{"formula": "Al4PtRu3", "sg": "R-3m, #166", "case": "neutral ruthenium-on-aluminum antisite (Ru_Al) (8-fold site), 32-atom supercell, elemental reference states", "xc": "SevenNet-l3i5 (machine-learned potential)", "defect formation energy [eV]": 2.28}
{"formula": "Ga6AlBAs8", "sg": "Pm", "case": "neutral H interstitial, 32-atom cell, from the pure elements", "xc": "DFT (PBEsol)", "defect formation energy [eV]": 0.18}
{"formula": "Al3Ru5Ta2", "sg": "P-1, #2", "case": "neutral aluminum-on-tantalum antisite (Al_Ta), 30-atom supercell, elemental reference states", "xc": "HSE06 hybrid DFT", "remark": "doubtful: it includes the strain energy of another functional's geometry", "defect formation energy [eV]": 0.39}
{"formula": "NiPt5Ge3", "sg": "Cm, #8", "case": "neutral germanium-on-platinum antisite (Ge_Pt) (site 3 of 3), 27-atom supercell, elemental reference states", "xc": "PET-MAD-S 1.6 (machine-learned potential)", "defect formation energy [eV]": 1.65}